Computed values

| compound | space group | system | experiment | theory | theoretical bandgap energy [eV] |
|---|---|---|---|---|---|
| antifluorite Li$_2$O (110) surface | - | 8.1 Å film | bulk Li2O (Fm-3m): band gap 8.0 eV (single crystal) | PBEsol+D3(BJ) | 3.50 |
| MgZn$_2$Te$_3$ (100) surface | I$\bar{4}$m2 | 8.7 Å film | - | r²SCAN | 2.45 |
| Cs$_2$GeF$_2$BrCl$_3$ | Fmm2 | - | - | DD-RSH-CAM | 6.58 |
| CoPdNi (100) surface | C2/m | 15.9 Å film | - | HISS | 0.00 |
| Ta$_4$Nb$_4$Mo | - | (110) thin film, about 14 Å thick (on the ordered crystal's own axes) | - | HSE06 | 0.00 |
| HfAuCuIn | - | (110) film, about 9 Å thick | - | HSE06 | 0.00 |
| Ba4SbTe2Br | I4/mmm | (100) surface, 6.9 Å film | - | GW (G0W0 from r2SCAN) | 2.70 |
| Pd2Ag2Al | I4/mmm | (110) surface, 8.2 Å film | - | MS0 | 0.00 |
| Nb (111) surface | Fd$\bar{3}$m | 6.6 Å film | bulk Nb (phase not stated): band gap 0 eV (a metal, no gap) | r2SCAN+SOC | 0.00 |
| AlPS$_4$ | C2/m | 2D sheet, 1 layer | - | HSE06+D3 | 3.39 |
| LaLuRh5B4 | Fmm2 | - | - | PBEsol | 0.00 |
| Li | - | (0001) film, about 15 Å thick, with Ag for the outermost Li | - | HSE12 | 0.00 |
| Ga$_2$AlSb$_3$ (100) surface | Cmc2$_1$ | 19.4 Å film | - | HSE06 | 1.30 |
| MgPb$_2$SSe$_2$ | P3m1 | - | - | sX-LDA | 0.57 |
| LaPtPdIn (11$\bar{2}$0) surface | R3m | 6.9 Å film | - | HSE12s+SOC | 0.00 |
| NaP | - | (001) thin film, about 10 Å thick, with Cs for the outermost Na | - | PBEsol | 0.55 |
| Ti$_4$CSb$_2$ (001) surface | I4/mmm | 14.0 Å film | - | PBEsol | 0.00 |
| AlIn4GaP4As2 | Cm | - | - | HSE06 | 1.40 |
| Al2PAs | I-42d | - | - | PBEsol | 1.37 |
| ZrAu$_2$Al$_2$ (100) surface | P4/nmm | 8.1 Å film | - | HSE06 | 0.00 |
| CaMgPt$_2$Al | I$\bar{4}$m2 | - | - | HSE06 | 0.00 |
| Mg3Be3NiO8 | C2/m | - | - | HSE12 | 3.85 |
| HgB2C8N8 | P-3m1 | sheet, 1 layer | - | HSE12+SOC | 6.91 |
| Fe6PtPdNi2 | P4mm | (110) surface, 3.7 Å film | - | r²SCAN | 0.00 |